First-principles data

[optB88-vdW//r2SCAN+rVV10] bare Ru(10-10) slab, HfCl4 adsorbed, 0.92 nm² cell (remark: not checked against measurements; its electronic state is in doubt; r2SCAN+rVV10's magnetism here may be an artefact): molecular adsorption energy (negative if bound) = -3.86 eV
[rev-vdW-DF2//r2SCAN+rVV10] bare W(110) slab, Mo(CO)6 adsorbed on a full inhibitor layer of 2,2,6,6-tetramethyl-3,5-heptanedione (enol) (bound by Hthd → C11H19O2* + ½ H2; 1.3 per nm²), less one molecule per cell,, 1.48 nm² cell (remark: not checked against measurements; the adsorbed molecule has taken so much charge that it has all but reacted): molecular adsorption energy (negative if bound) = -5.02 eV
[HSE06-D3(BJ)//r2SCAN+rVV10] hydroxylated m-ZrO2(-111) surface (4.5 bridging OH/nm²), MoO2Cl2 adsorbed on a full inhibitor layer of butanal (bound by butanal + H* → C4H9O*; 3.0 per nm²), 1.33 nm² cell (remark: not checked against measurements; it binds more strongly between the inhibitors): molecular adsorption energy (negative if bound) = -1.44 eV
[optB88-vdW//r2SCAN+rVV10] pristine (100) surface of TiN, (1-ethyl-1,4-cyclohexadiene)(ethylbenzene)ruthenium adsorbed on a full inhibitor layer of trimethoxy(propyl)silane (bound by Si(nPr)(OMe)3 → SiC5H13O2* + CH3O*; 1.7 per nm²), 1.78 nm² cell (remark: not checked against measurements; its electronic state is in doubt): molecular adsorption energy (negative if bound) = -0.89 eV
[ωB97M-V//r2SCAN+rVV10] amorphous HfO2 with 6.7 OH/nm², butylphosphonic acid adsorbed, 1.19 nm² cell (remark: not checked against measurements; one patch of a glass that a learned potential made): molecular adsorption energy (negative if bound) = -2.15 eV
[r2SCAN+rVV10] bare TiSi2(001) in the C54 phase, HfCl4 adsorbed on a full inhibitor layer of butanethiol (bound by BuSH → C4H9S* + H*; 5.1 per nm²), less one molecule per cell,, 1.57 nm² cell (remark: not checked against measurements; includes a rearrangement of the surface; it binds more strongly between the inhibitors; the slab has a lower form): molecular adsorption energy (negative if bound) = -0.40 eV
[HSE06-D3(BJ)//r2SCAN+rVV10] amorphous Si3N4 surface with 4.3 NH2 nm⁻² and 4.3 NH nm⁻², RuO4 adsorbed on a full inhibitor layer of acetic acid (bound by AcOH + NH2* → C2H3O2* + NH3; 4.3 per nm²), less one molecule per cell,, 1.16 nm² cell (remark: not checked against measurements; one patch of a glass that a learned potential made; the slab has a lower form): molecular adsorption energy (negative if bound) = -0.63 eV
[rev-vdW-DF2//r2SCAN+rVV10] amorphous Al2O3 with 7.2 OH/nm², tricarbonyl(2,3-dimethylbutadiene)ruthenium adsorbed, 1.11 nm² cell (remark: not checked against measurements; one patch of a glass that a learned potential made; the slab has a lower form): molecular adsorption energy (negative if bound) = -0.85 eV
[rev-vdW-DF2//r2SCAN+rVV10] bare Cu(111), tricarbonyl(trimethylenemethane)ruthenium adsorbed on a full inhibitor layer of 1-octanethiol (bound by OctSH → C8H17S* + ½ H2; 6.1 per nm²), less one molecule per cell,, 1.48 nm² cell (remark: not checked against measurements): molecular adsorption energy (negative if bound) = -0.50 eV
[HSE06-D3(BJ)//r2SCAN+rVV10] amorphous SiO2 with 4.1 OH/nm², Mo(CO)6 adsorbed on a full inhibitor layer of bis(dimethylamino)dimethylsilane (bound by SiMe2(NMe2)2 + H* → SiC4H12N* + C2H7N; 2.1 per nm²), 1.45 nm² cell (remark: not checked against measurements; one patch of a glass that a learned potential made; the slab has a lower form): molecular adsorption energy (negative if bound) = -0.60 eV
[rev-vdW-DF2//r2SCAN+rVV10] W native oxide, modeled as a-WO3 with 4.1 OH/nm², H2 adsorbed, 1.46 nm² cell (remark: not checked against measurements; one patch of a glass that a learned potential made): molecular adsorption energy (negative if bound) = -0.09 eV
[rev-vdW-DF2//r2SCAN+rVV10] bare Pt(111) slab, HfCl4 adsorbed on a full inhibitor layer of bis(dimethylamino)dimethylsilane (bound by SiMe2(NMe2)2 → SiC6H17N2* + ½ H2; 1.2 per nm²), 1.67 nm² cell (remark: not checked against measurements): molecular adsorption energy (negative if bound) = -2.33 eV
[r2SCAN+rVV10] H–Si(110) (every top-layer Si singly H-terminated), (tert-butyl)phosphine adsorbed, 1.25 nm² cell (remark: not checked against measurements): molecular adsorption energy (negative if bound) = -0.29 eV
[RPBE//r2SCAN+rVV10] bare Mo(110), hexamethyldisilazane adsorbed, 1.12 nm² cell (remark: not checked against measurements): molecular adsorption energy (negative if bound) = 0.94 eV
[optB88-vdW//r2SCAN+rVV10] amorphous TiO2 with 4.1 OH/nm², (1,3-cyclohexadiene)(p-cymene)ruthenium adsorbed, 1.46 nm² cell (remark: not checked against measurements; one patch of a glass that a learned potential made): molecular adsorption energy (negative if bound) = -1.56 eV